{"formula": "monoclinic ZrO2", "case": "As replacing O, charge 0, spin 1/2, on the O site with 3 Zr at a mean 2.09 Å, about C1 symmetry, nucleus: Zr with 6 O at 2.07 to 2.29 Å and 1 As at 2.53 Å, 2.53 Å from the atom with the most spin", "xc": "r2SCAN on HSE06 geometries", "remark": "this charge is never the stable one", "C_Q(⁹¹Zr) [MHz]": 33.8, "net spin within the atom's Voronoi cell [electrons]": 0.077}
{"formula": "ZrHfO4", "sg": "Pc", "case": "Al replacing Hf, polar orthorhombic phase, Hf and Zr in alternate (001) planes, charge 0, spin 1/2, about C1 symmetry, nucleus: Zr with 7 O at 2.01 to 2.40 Å, 2.4 Å from the atom with the most spin", "xc": "r2SCAN on HSE06 geometries", "remark": "a lower, rearranged state exists", "C_Q(⁹¹Zr) [MHz]": -48.9, "net spin within the atom's Voronoi cell [electrons]": -0.007}